First-principles data

HSEsol gives YPt₂Al [R-3m] a DOS within ~0.2 eV of E_F of 0.420 states/eV per atom and a Fermi-surface average of v_F of 7.366 10⁵ m/s.